DFT results

crystal & symmetry & system & method & remark & result \\
\hline
amorphous InGaZnO4 of low density (5.53 g/cm³) & - & In atom (bonded to 5 O; 3.31 Å from the defect) at interstitial H (charge -1; as a hydroxyl; nearest metals Zn at 2.4 Å, Zn at 2.6 Å, In at 2.8 Å, Zn at 3.2 Å and In at 3.3 Å) & HSE06 on r2SCAN geometries & such values missed their lab check, which had only other elements; a learned potential made the glass; metals trap two of the electrons, and in HSE06 such forms are almost never as stable as charge +1 & C_Q (e²qQ/h) of ¹¹⁵In -177 MHz \\
Sr3Al2Sn2 & Immm & r2SCAN structure, axes a < b < c & r2SCAN + Boltzmann transport with a constant mean free path & this method missed its lab check; a component's sign depends on the scattering that is assumed; the bands' parts of the mean Hall coefficient nearly cancel, so unequal scattering could change even its sign; so anisotropic that a polycrystal's value can lie far from the mean & low-field Hall coefficient R$_{0}$ for H ∥ a at T = 295 K -2.85 ×10⁻¹⁰ m³/C; initial slope dρ_H/dB of the ordinary Hall resistivity for B ∥ b at 295 K (negative if electron-like) 0.439 ×10⁻¹⁰ m³/C; 295 K low-field ordinary Hall coefficient (B along c, electrons negative, holes positive) 2.92 ×10⁻¹⁰ m³/C; direction-averaged ordinary low-field Hall coefficient R$_{H}$ at 295 K (negative for electrons) 0.171 ×10⁻¹⁰ m³/C \\
amorphous In-Ga mixed oxide with a molar In-to-Ga ratio of 1:1 & - & H atom (neighbours In at 1.79 Å (which has 4 O); nearest O at 2.71 and 2.72 Å) at an O vacancy holding one H (charge -1; as H on metal; the missing O was bonded to 3 In; nearest metals In at 1.7 Å, In at 1.9 Å, In at 2.4 Å, Ga at 3.4 Å and In at 3.4 Å) & LAK on r2SCAN geometries & such values missed their lab check, which had only other elements; a learned potential made the glass; metals trap two of the electrons, and in HSE06 such forms are almost never as stable as charge +1 & ²H QCC (C_Q) 0.050 MHz; quadrupolar asymmetry parameter η$_{Q}$ 0.19 \\
reaction (Cp)* → cyclo[CCHCHCHCH]* + H* on N-terminated ε-TaN(10-11) & - & - & rev-vdW-DF2 & not checked against measurements & reaction energy for separately adsorbed reactants and products -0.78 eV \\
MoBr$_{4}$* + H* → MoBr$_{3}$* + HBr* on Si-terminated Mo$_{3}$Si(110) & - & - & harmonic transition-state theory on optB88-vdW//rev-vdW-DF2 & the same calculation in rev-vdW-DF2 missed its lab check on barriers; probably too high; only an estimate, as no saddle converged & log10(k$_{f}$/s⁻¹) at 200 °C, per site at unit coverages 3.0; log10(k$_{f}$/s⁻¹) at 300 °C, per site at unit coverages 5.2; log10(k$_{f}$/s⁻¹) at 400 °C, per site at unit coverages 6.8; log10 of the site-normalized backward rate constant in s⁻¹ at unit coverages, 300 °C 7.3 \\
a-SiO$_{2}$ (free OH areal density 1.4 nm⁻²) & - & one impact of a neutral 35 eV Ar atom, incident along the normal, aimed at a point 0.1 Å from the highest Si atom, on a line that passes 1.28 Å from O at the top and 1.96 Å from H 0.1 Å above the top, slab at 0 K & r2SCAN molecular dynamics & not checked against measurements; a longer run might end differently; one trajectory, not a mean; a learned potential made the glass & number of the slab's bonds left broken (between the atoms that remain, after relaxing) 1; number of new bonds in the slab (between the atoms that remain, after relaxing) 2 \\
H/Si$_{0.5}$Ge$_{0.5}$(100)-(2×1) at a coverage of 1 H per dimer atom & - & recoil ejection of H from the surface, 1.22 nm² slab at 0 K, outermost H with 1 bond to substrate Ge, launched at 3.324 eV along the outward normal, single run & r2SCAN molecular dynamics & - & maximum restoring force F$_{max}$ on H 2.62 eV/Å; vertical rise Δz of H at maximum force 0.53 Å; polar emission angle as the H comes clear of the surface 26 °; parallel kinetic energy E$_{∥}$ of H on clearing the surface 0.04 eV; slab KE as H clears the surface 0.02 eV; maximum slab-atom displacement d$_{max}$ as the H clears the surface 0.03 Å \\
CBrI + Cl⁺ + 2e⁻ channel in the electron ionization of gas-phase CClBrI & - & - & CCSD(T)//ωB97X-D3(BJ) & not checked against measurements & thermodynamic threshold (T = 0 K) 15.83 eV \\
amorphous In-Ga-Zn-O (In:Ga:Zn = 1:1:4) & - & H atom (neighbours Zn at 1.64 Å (which has 2 O), Zn at 1.71 Å (4 O); nearest O at 2.57 and 2.82 Å) at an O vacancy holding one H (charge -1; as H on metal; the missing O was bonded to 4 Zn; nearest metals Zn at 1.1 Å, Zn at 1.6 Å, Zn at 2.2 Å, Zn at 3.2 Å and Zn at 3.3 Å) & LAK on r2SCAN geometries & such values missed their lab check, which had only other elements; a learned potential made the glass; metals trap two of the electrons, and in HSE06 such forms are almost never as stable as charge +1; includes a lasting rearrangement of the glass & ²H QCC (C_Q) 0.067 MHz; quadrupolar asymmetry parameter η$_{Q}$ 0.38 \\
(110)-oriented CuCl surface & - & reaction Cu(CNCH3)2* + Cl* → Cu vacancy + CuCl(CNCH3)2(g) at a top Cu atom (originally bonded to 3 Cl), 1.60 nm² surface cell & ωB97M-V//r2SCAN+rVV10 & not checked against measurements; the whole slab distorted, so it may not be the real surface & energy change on desorption of the etch product 2.43 eV \\
the gas-phase reaction IrCl(PF3)2 + SiH4 → IrH(PF3)2 + SiH3Cl & - & - & ωB97M-V//PBE0-D3(BJ) & not checked against measurements & ΔrH(298 K) 35.3 kJ/mol; reaction Gibbs energy, Δ$_{r}$G, at T = 298 K and p = 1 bar 25 kJ/mol; reaction Gibbs energy, Δ$_{r}$G, at T = 500 K and p = 1 bar 18 kJ/mol; reaction Gibbs energy, Δ$_{r}$G, at T = 700 K and p = 1 bar 10 kJ/mol \\
hydroxylated α-Al$_{2}$O$_{3}$(0001) (15.3 bridging OH/nm²) & - & band of the skeletal bend at Al bonded to six O (mixed with the Hf-O stretch of O bonded to two Al and Hf; Al-O stretch of O bonded to two Al and Hf; one mode per cell) at the reacting site after the step O-H* + HfCl4 → O-HfCl3* + HCl, cell area 1.4 nm² & PBEsol & not checked against measurements; the product may have lower forms; rough, from few k-points & infrared band strength per cell, summed over the two in-plane axes 370 km/mol \\
wurtzite AlN & - & C in an interstitial position, charge +4, C3v symmetry, local vibrational mode: the 2nd highest of 2, mostly of atoms other than the defect's C & RPBE at r2SCAN's lattice & - & ω$_{harm}$ 934 cm-1 \\
V_O–2H complex near the interface of a-Al$_{2}$O$_{3}$ on a-InGaZn$_{4}$O$_{7}$ & - & 6.4 Å deep in a-InGaZn$_{4}$O$_{7}$, measured from interface 1 & HSE06 & one site in one model; the glass itself may hold the carrier; the passivant doesn't stay bonded at the defect; a nearby site is lower; a lower state of another sort isn't counted; includes a wider rearrangement of the stack; this method missed its lab check & (+4/+2) charge transition level above the VBM of amorphous InGaZn$_{4}$O$_{7}$ 1.97 eV \\
bare Ru(0001) slab & - & bis(ethylcyclopentadienyl)ruthenium adsorbed on a full inhibitor layer of hexamethyldisilazane (bound by SiMe3(NHSiMe3) → Si2C6H18N* + ½ H2; 1.9 per nm²), 1.57 nm² periodic slab, gas held at 10 Pa & transition-state theory on rev-vdW-DF2//r2SCAN+rVV10 & not checked against measurements; with estimated vibrations & log10 of the equilibrium site occupancy (fraction of sites) by the intact molecule at 250 °C, neglecting reactions -9.2 \\
wurtzite BeO & P6$_{3}$mc, no. 186 & oxygen divacancy, lowest-energy structure taken separately for each charge & HSE06 & not checked against measurements & relaxation volume (charge state +2, electron reservoir at the VBM) 3.3 Å^3; relaxation volume in charge state +2 with the Fermi level at the conduction band minimum 19.3 Å^3; linear strain dependence of the formation energy under in-plane biaxial tension on (001), defect charge +2, Fermi level pinned at the valence band edge 13 meV/%; lowest slope of formation energy vs. tensile strain among defect orientations, uniaxial stress along [100], charge +2, Fermi level at the valence band maximum -2 meV/%; max. dE_f/dε over orientations (uniaxial stress ∥ [100], tensile ε > 0, q = +2, E$_{F}$ = E$_{VBM}$) 8 meV/% \\
BN/Mo(321) adsorption system & - & - & rev-vdW-DF2 & - & minimum adsorbate–surface B–Mo distance 2.20 Å; minimum adsorbate–surface N–Mo distance 2.05 Å; intra-adsorbate B–N bond length 1.41 Å \\
Al(CH3)3 adsorbed on the bare GaN(10$\bar{1}$0) surface & - & non-dissociative adsorption, θ = 1.01 nm⁻² & r2SCAN+rVV10 & not checked against measurements; partly dissociated, with a bond stretched by over 18%; counts from the monomer, though the vapour can be largely dimers; at best metastable, as a reacted form is lower in r2SCAN+rVV10 & adsorption energy E$_{ads}$ (negative = exothermic) -2.45 eV \\
baddeleyite-type HfO$_{2}$ & - & B in an interstitial position, lowest-energy structure taken separately for each charge & DD-r2SCAN & not checked against measurements & lowest principal value of the elastic dipole tensor for q = +3, E$_{F}$ = E$_{VBM}$ (positive = expansive) -4.7 eV; median eigenvalue of P$_{ij}$ for q = +3 and E$_{F}$ = E$_{v}$ (positive = lattice expansion) 14.2 eV; maximum eigenvalue of the elastic dipole tensor P$_{ij}$ for q = +3 and E$_{F}$ = E$_{VBM}$ (positive = expansive) 18.0 eV \\
reaction cyclo[CCCCHCH]* → CCHCHCC* on Sc/Si-terminated ScSi(010) (axes c < a < b) & - & - & optB88-vdW//rev-vdW-DF2 & the same calculation in rev-vdW-DF2 missed its lab check & E$_{a}$ from the adsorbed reactant 1.02 eV \\
polar Pca2₁ phase of HfO$_{2}$ with 3.12 cat.% Sr and compensating vacancies on 1.56% of O sites & - & biaxially strained (-3%) (001) film, single Hf$_{31}$SrO$_{63}$ SQS, coherent polarization reversal by exchange of the polar and nonpolar spacer layers & r2SCAN & not checked against measurements & polarization switching barrier 91.3 meV per formula unit; energy of the switched state relative to the initial state, with the dopant sites unchanged 31.1 meV per formula unit; half the switched polarization along c 57.1 μC/cm² \\
molecular O$_{2}$ interstitial defect in amorphous InZnO (In/Zn = 5/1) & - & E$_{F}$ at CBM, vs. O$_{2}$(g), site bordering a void, molecular O$_{2}$ with S = 1 for q = 0, one O without metal bonds, the other with O–In bond length 2.46 Å & HISS & a learned potential made the glass; not checked against measurements, and a related check on crystals missed; without dispersion; one site in one model & formation energy at charge 0 0.88 eV; formation energy at charge -1 -0.25 eV; formation energy at charge -2 -0.61 eV \\
substitutional Zr at the Co site 0.7 Å below the Si-terminated CoSi$_{2}$(111) surface & - & - & rev-vdW-DF2 & - & h_Zr above the clean-surface top atomic plane 0.01 Å; Zr off-centering distance 0.69 Å; d$_{min}$(Zr–Si) 2.68 Å; Bader net atomic charge Q(Zr) 1.30 e; maximum displacement of the host atoms 0.68 Å \\
SiBr$_{2}$I on tetragonal WSi$_{2}$(112) with Si termination & - & - & optB88-vdW//rev-vdW-DF2 & the same calculation in rev-vdW-DF2 missed its lab check & energy of formation from HBr(g), SiH$_{4}$(g), HI(g) and H$_{2}$(g) -3.76 eV \\